First-principles data

[PET-OMat-S (machine-learned potential)] Co2Rh3NiAl6 (Immm): E_form = -0.82 eV per atom
[vdW-DF3-opt2] In₃Ru (P4₂/mnm) (remark: doubtful: it includes the strain energy of another functional's geometry): E_form = -0.12 eV per atom
[r2SCAN] FeCsF₄ (Pbcm) (remark: not the ground state; doubtful): E_form = -2.81 eV per atom
[r2SCAN+rVV10] MnNb₂Si₂ (P4/mbm) (remark: not the ground state; doubtful: it includes the strain energy of another functional's geometry): E_form = -0.64 eV per atom
[r2SCAN+rVV10] NiYLa₂ (P4mm): E_form = -0.10 eV per atom
[PBEsol] Al₄PbBaS₈ (P422): E_form = -1.23 eV per atom
[HSE06] Cs6P2Se5S (Cm): E_form = -0.98 eV per atom
[r2SCAN] BaCrO4 (I41/a): E_form = -2.50 eV per atom [experimental value: BaCrO4 (Pnma): formation enthalpy = -1428 kJ/mol (298 K)]